DFT results

TaRuP₂ (space group Pmm2, no. 25) was studied in PBEsol, where its volume equals 14.2 Å3/atom.